DFT (r2SCAN) gives Al4CuNi3Y2 [P-4m2] a hyperbolic spectral bandwidth Δ(ħω) of 0.00 eV and an average imaginary part of the interband relative permittivity (800–2500 nm) of 32. DFT (r2SCAN) gives YNiAl4Ge2 [R-3m] an unscreened free-carrier plasma energy ħω_p of 3.47 eV, a smallest principal Drude plasma energy ħω_p of 2.70 eV, a lowest plasmon energy ħω_pl of 15.89 eV, an absorptance averaged over the solar spectrum in the opaque limit of 51 %, a daylight transmittance of a 10 nm film of 20 % and a hyperbolic spectral bandwidth Δ(ħω) of 0.00 eV. DFT (r2SCAN) gives Dy3Na4S8Sm [R-3m] a nearest-neighbour Dy–S distance of 2.75 angstrom, a nearest-neighbour Sm–S distance of 2.79 angstrom and a nearest-neighbour Na–S distance of 2.89 angstrom. DFT (r2SCAN) predicts that PdTlYb [P-62m] has a (ρλ)_max (worst transport axis) of 20.3 ×10⁻¹⁶ Ω m².